Calculated properties

Formula & Space group & System & Method & Remark & Result \\
\hline
TiSi2 & Cmcm & 0.2 at.% excess Si & r²SCAN + transition-state theory with r²SCAN vibrations & this method missed its lab check on diffusion in compounds; leaves out a mechanism that could be faster; a lower path may exist & Arrhenius activation energy at 300 °C of the net-transport (not tracer) diffusivity of Ti (along c) 3.77 eV; log10 of the net-transport (not tracer) diffusivity of Ti in cm²/s at 100 °C (along c) -51.4; log10 of the net-transport (not tracer) diffusivity of Ti in cm²/s at 300 °C (along c) -33.6; log10 of the net-transport (not tracer) diffusivity of Ti in cm²/s at 400 °C (along c) -28.7; prefactor of the net-transport (not tracer) diffusivity of Ti (along c) 0.4 cm²/s; activation volume of the net-transport (not tracer) diffusivity of Ti (along c) 1.22 atomic volumes \\
Al2Ti & Cmmm, No. 65 & 0.2 atomic percent excess aluminum, in the setting with a shorter than b & PBEsol + transition-state theory with r²SCAN vibrations & the same calculation in r2SCAN missed its lab check on diffusion in compounds; a lower path may exist & Arrhenius activation energy at 300 °C of the net-transport (not tracer) diffusivity of Ti (along c) 3.39 eV; log10 of the net-transport (not tracer) diffusivity of Ti in cm²/s at 100 °C (along c) -48.8; log10 of the net-transport (not tracer) diffusivity of Ti in cm²/s at 300 °C (along c) -32.9; log10 of the net-transport (not tracer) diffusivity of Ti in cm²/s at 400 °C (along c) -28.4 \\
titanium monosilicide (TiSi) & Pnma, No. 62 & Ti excess of 0.2 at.% & RPBE + transition-state theory with r²SCAN vibrations & the same calculation in r2SCAN missed its lab check on diffusion in compounds; leaves out a mechanism that could be faster; a lower path may exist & Arrhenius activation energy at 300 °C of the net-transport (not tracer) diffusivity of Ti (along c) 2.73 eV; log10 of the net-transport (not tracer) diffusivity of Ti in cm²/s at 100 °C (along c) -40.9; log10 of the net-transport (not tracer) diffusivity of Ti in cm²/s at 300 °C (along c) -27.9; log10 of the net-transport (not tracer) diffusivity of Ti in cm²/s at 400 °C (along c) -24.3 \\
titanium trialuminide (Al3Ti) & I4/mmm, No. 139 & tetragonal D0_22, Ti excess of 0.2 at.% & PBEsol + transition-state theory with r²SCAN vibrations & the same calculation in r2SCAN missed its lab check on diffusion in compounds; a lower path may exist & Arrhenius activation energy at 300 °C of the net-transport (not tracer) diffusivity of Ti (along c) 3.51 eV; log10 of the net-transport (not tracer) diffusivity of Ti in cm²/s at 100 °C (along c) -49.8; log10 of the net-transport (not tracer) diffusivity of Ti in cm²/s at 300 °C (along c) -33.2; log10 of the net-transport (not tracer) diffusivity of Ti in cm²/s at 400 °C (along c) -28.6 \\